| formula | case | theory | remark | result |
|---|---|---|---|---|
| amorphous CaMgSi2O6 | reaction Si-O + NH3 → Si-NH2 + H-O of one molecule with one Si-O bond, at one 1.62 Å bond picked for a low transition state, with the attacked Si bonded to 4 O, and the leaving O to 1 Si, 2 Mg and 1 Ca at angles of 77°, 96° and 147° to the bond | transition-state theory on r2SCAN+rVV10 | not checked against measurements; a learned potential made the glass; other bonds change too; may be several orders of magnitude too high; the search is unsure in glasses with a metal; the highest of 3 saddles; includes the molecule's move from another atom, where it may react more easily; rough, as the saddle's unstable mode wasn't resolved; the attacked bond doesn't fully break; no tunnelling or back reaction | log10(k/s⁻¹) at 25 °C, with the molecule already next to the bond -12.0 |
| hydrogenated amorphous silicon carbide (SiC:H) with 42% H (modelled as Si40C44H60) | reaction Si-Si + HBr → Si-Br + H-Si of one molecule with one Si-Si bond, at one 2.31 Å bond picked as typical, with the attacked Si bonded to 1 H, 2 C and 1 Si, and the leaving Si to 2 C and 2 Si at angles of 103°, 113° and 114° to the bond | transition-state theory on r2SCAN+rVV10 | not checked against measurements; the glass is a bond-switching model; other bonds change too; may be several orders of magnitude too high; the highest of 2 saddles; no tunnelling or back reaction | log10(k/s⁻¹) at 25 °C, with the molecule already next to the bond -9.6; common logarithm of the rate per bond in s⁻¹ at sorption equilibrium with 1 bar of gas at 25 °C -24.4 |
| oxygen out-diffusion at the Si-terminated MnP-type RhSi(011) surface | cell axes ordered b < a < c, 5.1 atoms/nm² of O (4 per cell), weakest-bound adatom, from the most stable site no deeper than 2.15 Å out to the most stable surface site, remaining adatoms on the surface | RPBE + harmonic transition-state theory on rescaled rev-vdW-DF2 geometries and vibrations | not checked against measurements; the saddle leads to a state with a displaced host atom | log10 k (k in s⁻¹) at 200 °C 8.0; log10 k (k in s⁻¹) at 300 °C 8.8; log10 k (k in s⁻¹) at 400 °C 9.4 |
| outward H diffusion at Mo(100) | most weakly bound H of a 15.1 atoms/nm² adlayer (12 per cell), others left on the surface, from its most stable site ≤2.15 Å deep to the most stable surface site, no tunneling | RPBE + harmonic transition-state theory on rescaled rev-vdW-DF2 geometries and vibrations | not checked against measurements | log10 k (k in s⁻¹) at 200 °C 11.6; log10 k (k in s⁻¹) at 300 °C 11.9; log10 k (k in s⁻¹) at 400 °C 12.1 |
| S in-diffusion at Si-terminated NiSi2(111) | 2.0 sulfur atoms nm⁻², surface to subsurface (depth ≤ 2.58 Å), most stable site in each region | BEEF-vdW + harmonic transition-state theory on rescaled rev-vdW-DF2 geometries and vibrations | not checked against measurements; the saddle leads to a state with a displaced host atom | log10 k (k in s⁻¹) at 200 °C -29.0; log10 k (k in s⁻¹) at 300 °C -21.7; log10 k (k in s⁻¹) at 400 °C -16.7 |
| H in-diffusion at Si-terminated Mo3Si(110) | most weakly bound H of a 10.3 atoms/nm² adlayer (7 per cell), others left on the surface, from its most stable surface site to the most stable site up to 2.15 Å deep, no tunneling | RPBE + harmonic transition-state theory on rescaled rev-vdW-DF2 geometries and vibrations | not checked against measurements; a lower route may have been missed | log10 k (k in s⁻¹) at 200 °C 1.7; log10 k (k in s⁻¹) at 300 °C 3.7; log10 k (k in s⁻¹) at 400 °C 5.1 |
| outward S diffusion at Pd(111) | 1.7 S nm⁻², initial state: lowest-energy site 2.15–4.3 Å deep, final state: lowest-energy site ≤ 2.15 Å deep | BEEF-vdW + harmonic transition-state theory on rescaled rev-vdW-DF2 geometries and vibrations | not checked against measurements; the saddle leads to a state with a displaced host atom | log10 k (k in s⁻¹) at 200 °C 6.2; log10 k (k in s⁻¹) at 300 °C 7.5; log10 k (k in s⁻¹) at 400 °C 8.3 |
| inward diffusion of C at the ferromagnetic Ni(111) surface | 2.1 C atoms/nm², from its most stable site up to 2.15 Å deep to that 2.15 to 4.3 Å deep | RPBE + harmonic transition-state theory on rescaled rev-vdW-DF2 geometries and vibrations | the same calculation in rev-vdW-DF2 missed its lab check | log10 k (k in s⁻¹) at 200 °C -9.1; log10 k (k in s⁻¹) at 300 °C -5.3; log10 k (k in s⁻¹) at 400 °C -2.6 |
| outward diffusion of N at the stepped Ru(10-15) surface | the most weakly bound atom of an adsorbed layer of 4.9 N atoms/nm² (5 per cell), with the others left on the surface, from its most stable site up to 2.15 Å deep to that on the surface | RPBE + harmonic transition-state theory on rescaled rev-vdW-DF2 geometries and vibrations | not checked against measurements; a lower route may have been missed | log10 k (k in s⁻¹) at 200 °C 9.0; log10 k (k in s⁻¹) at 300 °C 9.7; log10 k (k in s⁻¹) at 400 °C 10.2 |
| amorphous GeSe2 | reaction Se-Se + CH3OH → Se-OCH3 + H-Se of one molecule with one Se-Se bond, at one 2.36 Å bond picked for a low transition state, with the attacked Se bonded to 1 Ge and 1 Se, and the leaving Se to 1 Se and 1 Ge at an angle of 101° to the bond | transition-state theory on r2SCAN+rVV10 | not checked against measurements; a learned potential made the glass; may be several orders of magnitude too high; a higher saddle may lie on the way; no tunnelling or back reaction | log10(k/s⁻¹) at 25 °C, with the molecule already next to the bond -14.3; common logarithm of the rate per bond in s⁻¹ at sorption equilibrium with 1 bar of gas at 25 °C -16.9 |
| outward N diffusion at Ti(0001) | nitrogen at 1.9 atoms/nm², resurfacing from the most favorable site at most 2.15 Å deep to the most favorable surface site | r2SCAN+rVV10 + harmonic transition-state theory on rescaled rev-vdW-DF2 geometries and vibrations | the same calculation in rev-vdW-DF2 missed its lab check; magnetic, but relaxed without spin | log10 k (k in s⁻¹) at 200 °C 0.8; log10 k (k in s⁻¹) at 300 °C 3.0; log10 k (k in s⁻¹) at 400 °C 4.5 |
| O penetration into C49-TiSi2 through its Si-terminated (021) surface | axes a < c < b, the most weakly bound atom of an adsorbed layer of 9.8 O atoms/nm² (8 per cell), with the others left on the surface, from its most stable site up to 2.37 Å deep to that 2.37 to 4.73 Å deep | RPBE + harmonic transition-state theory on rescaled rev-vdW-DF2 geometries and vibrations | not checked against measurements; the real surface would probably be partly covered by its own adatoms; the layer reconstructs the surface, and other reconstructions may be lower; a whole plane shifted sideways, so it may depend on the slab's size; metastable, as a structure with another adatom moved lies over 1 eV lower | log10 k (k in s⁻¹) at 200 °C -4.1; log10 k (k in s⁻¹) at 300 °C -1.1; log10 k (k in s⁻¹) at 400 °C 1.0 |